Compound; Space group; System; Theory; Remark; Result
hexagonal Ti₄AuC₂As; P-6m2, hexagonal; Ag_Au, substitution level 1/4; LDA; -; density of states N(E) averaged over approximately EF ± 0.4 eV 0.676 states/eV per atom
orthorhombic ordered Cu₂Te₀.₅Se₂.₅; Pmmn, orthorhombic; -; BEEF-vdW; -; density of states N(E) averaged over approximately EF ± 0.4 eV 0.592 states/eV per atom
orthorhombic YIrZn; Cmcm, orthorhombic; -; PBEsol; -; incompressibility 130 GPa
HgNO3I; Pnma; -; HSE06+D3; -; computed minimum direct band gap 3.590 eV
SrRhNiSb2; P4/nmm; (100) surface, 8.9 Å film; r2SCAN; -; "average distance from each atom to its closest neighbor 2.671 Å; film thickness t from the outermost nuclear positions 7.172 Å; closest atom–atom distance 2.474 Å"
monoclinic CsTaCl₆; C2/m, monoclinic; -; vdW-DF-C09; doubtful: it relaxed to a cell whose proportions differ from the given one's by over 8%; conduction-band effective mass 1.20 m_e
rhombohedral IrNi; R-3m, rhombohedral; (10-10)-oriented surface, 5.3 Å thick; PBEsol+SOC; -; net spin moment 0.15 Bohr magnetons per atom
Mg6CuZn; I4/mmm; -; HISS; -; density of states N(E) averaged over approximately EF ± 0.2 eV 0.310 states/eV per atom